First-principles data

SnMoSe3Te (P3m1) by rev-vdW-DF2 -> energy of formation -0.29 eV/atom
HfTaC2 (P4/mmm) by DFT (r2SCAN) -> density of states within about 0.2 eV of the Fermi level 0.251 states/eV per atom
TiZrGe₂ (R3̄m), +0.8% uniaxial strain along [0001] by DFT (LDA) (remark: doubtful) -> mean Fermi velocity 3.654 10⁵ m/s
LaCl (R3̄m) by DFT (LDA) -> density of states within about 0.2 eV of the Fermi level 1.737 states/eV per atom, mean Fermi velocity 1.068 10⁵ m/s
NiMnF₄ (Cmmm), +2% biaxial strain in the (001) plane, other dimensions held by DFT (PBEsol) -> net moment 0.50 μB/atom
Co₃Cu₅ (P6̄m2), on the lattice of Cu5Al3 by DFT (PBE) -> mean distance to the nearest neighbour 2.388 Å, mean distance from the Co site to its first shell of neighbours 2.598 Å
MoTa₃Se₆ (R3) by DFT (PBEsol) -> volume 19.8 Å³/atom
Li (Im-3m) by DFT (PBEsol) -> density of states within about 0.4 eV of the Fermi level 0.474 states/eV per atom, energy relative to the R-3m structure 3.03 meV/atom